First-principles data

| crystal | symmetry | case | functional | remark | result |
|---|---|---|---|---|---|
| Sc4C2F | R-3m | neutral v_C, 28-atom supercell, referenced to the pure elements | PET-MAD-S 1.6 (machine-learned potential) | - | defect formation energy 2.7 eV |
| Co3Pd | Pm-3m | - | PBEsol | - | lowest zone-center optical phonon frequency (negative if imaginary) 102.3 1/cm |
| ordered LaAl0.5Ga0.5 | Cmcm | - | PBEsol | - | volume 25 Å3/atom |
| CsSnBi | P63mc | (11-20) surface, 9.2 Å film | PBEsol | - | ionisation energy 3.4 eV |
| Ga3In4Sb7 | R3 | - | HSE06 | - | theoretical max. energy gap near EF 0.424 eV; theoretical energy of the lowest unoccupied state relative to the highest occupied state 0.424 eV |
| stannite ZnCu2GeTe4 | - | In_Ge, 1-in-4 replacement | r2SCAN | - | a-axis length 6.032 Å; c-axis lattice parameter 12.09 Å; doped-site bond distance d_avg, averaged over the 4 nearest neighbours 2.779 Å; relative change in volume per atom 1.046 % |
| Ni3Cu2Ga | C2/m | - | r2SCAN | - | density of states within about 0.4 eV of the Fermi energy 0.464 states/eV per atom |
| WMo2Cr | F-43m | Sb substituting for Cr, 1 in 8 | r2SCAN | doubtful | substitution energy E_sub 1.1 eV |
| AlCu2LaMg | I-4m2 | - | r2SCAN | - | a-axis length 4.182 Å; c-axis lattice parameter 11.31 Å; D_calc 5.326 g cm⁻³; mean nearest-neighbour distance 2.692 Å; minimum distance between any two atoms 2.506 Å |
| Au3Pt5Ti | Imm2 | - | EAM (force field) | - | bulk modulus K 207 GPa |
| Cu5Pd6Ge | Immm | - | r2SCAN | - | density of states within about 0.4 eV of the Fermi energy 0.270 states/eV per atom |
| Zn8S5SeTe2 | P3m1 | neutral S-on-Te antisite (site 1 of 2), 64-atom cell, from the pure elements | PBEsol | - | defect formation energy -1.2 eV |
| Ga2PdIrLa | P4/nmm | - | MS0 | - | density of states within about 0.2 eV of the Fermi energy 0.793 states/eV per atom |
| CuSnBiTe3 | P21/m | (010) surface, 8.5 Å film | PBEsol | - | electron affinity (EA) 4.0 eV |
| Zr2VCu3 | R-3m | - | r2SCAN | - | volume 16 Å3/atom |
| CoTi3Hf3Sb2 | P-62m | - | MACE-MPA-0 (machine-learned potential) | - | isotropic shear modulus μ (Hill approximation) 52.85 GPa; E_VRH 139.6 GPa; elastic constant C11 199.3 GPa; elastic constant C12 107.6 GPa; elastic constant C13 102.0 GPa; elastic constant C33 155.3 GPa |
| W8Nb(100) surface | I4/mmm | slab thickness = 19.0 Å | HSE12 | - | theoretical E_gap 0.0 eV |
| Mg3S2Se(010) surface | Immm | slab thickness = 13.2 Å | HISS | - | theoretical lowest direct bandgap 3.952 eV |
| FeCo6Ni2 | - | (001) film, about 10 Å thick (on the ordered crystal's own axes), with Mn for the outermost Co | r2SCAN | - | density of states within about 0.2 eV of the Fermi energy 0.799 states/eV per atom; spin polarisation near the Fermi level -62.98 %; largest on-site spin moment 3.813 μ_B |
| Sn3In7 | P6_3mc | - | HSE06 | - | density of states within about 0.4 eV of the Fermi energy 0.468 states/eV per atom |
| MgLa2Au3Ga4 | P-4m2 | - | r2SCAN | - | density of states within about 0.4 eV of the Fermi energy 0.472 states/eV per atom |
| Ni4Au3In3 | P2/m | - | PBEsol+DMFT | - | theoretical E_gap 0.0 eV |
| Cu2MnRb2Te4(001) surface | C2/m | slab thickness = 9.6 Å | PBEsol+DMFT | - | largest paramagnetic-state d-shell local moment at long times 3.772 μ_B; largest instantaneous d-shell magnetic moment 3.890 μ_B |
| Ga4NP2As(11-20) surface | P3m1 | slab thickness = 5.6 Å | r2SCAN | - | mean nearest-neighbour distance 2.174 Å; slab thickness between the outermost nuclei 4.512 Å; minimum distance between any two atoms 1.852 Å |